Calculated properties

amorphous indium gallium zinc oxide with an atomic ratio of In:Ga:Zn = 2:1:3, O atom (neighbours Zn at 1.92 Å (which has 4 O), Zn at 2.00 Å (4 O), Zn at 2.16 Å (4 O), In at 2.16 Å (5 O); 2.33 Å from the defect) at an O vacancy holding one H (charge +1; as H on metal; the missing O was bonded to 3 In and 1 Zn; nearest metals In at 2.0 Å, Zn at 2.3 Å, In at 2.4 Å, In at 2.5 Å and Zn at 2.8 Å) by HSE06 on r²SCAN geometries (remark: such values missed their lab check; a learned potential made the glass) => quadrupole coupling C_Q of ¹⁷O 1.80 MHz, field-gradient asymmetry η 0.62